At the AM05 level, Sr₂Ga₃Ge (space group No. 25) shows a formation energy of -0.54 eV/atom. At the OFR2 level, Mg₂HfIn (space group No. 12) shows a volume of 20.5 Å³/atom. According to rVV10, CoSn₂I₆ (space group No. 12) has a volume of 38.4 Å³/atom. According to r²SCAN+D3(BJ), LuInOS (space group No. 67) has a volume of 18.9 Å³/atom. According to HSEsol, BaSrIrGa (space group No. 160) has a volume of 34.0 Å³/atom. According to r2SCAN, RaHfO₃ (space group No. 221) (remark: without LO-TO splitting) has a highest zone-center phonon frequency of 475 cm-1. According to r2SCAN, Cu₂SnSiO₆ (space group No. 25) (remark: not the ground state; doubtful: it relaxed to a cell whose proportions differ from the given one's by over 8%; without LO-TO splitting) has a highest zone-center phonon frequency of 960 cm-1. At the TASK level, MgLu₂GeO₆ (space group No. 146) (+2.4% biaxial strain in (0001), no Poisson relaxation) shows a theoretical band gap of 5.66 eV.